Calculated properties

Within HSE06+D3(BJ), Hf1 S8 Ti2 Zr1 (space group P2/m, #10) is found to have a calculated band gap of 1.0 eV.

A neutral Sn-on-Ge antisite in a sheet of Ge2SnF8 (33-atom cell, from the pure elements) was studied in DFT-LDA (remark: doubtful: it includes the strain energy of another functional's geometry), where its defect formation energy equals -0.7 eV.

Within PBE0, S3 Se1 Sn1 Zr1 (space group Cm, #8) is found to have a calculated widest gap near the Fermi level of 1.536 eV and a calculated gap between filled and empty levels of 1.536 eV.

Within MACE-MPA-0 (machine-learned potential), Re incorporated on the Mo sublattice (next to 2 Mo and 6 Ta) in Mo2 Ta1 (space group P-3m1, #164) (1 in 24) is found to have a substitution energy of -0.4 eV.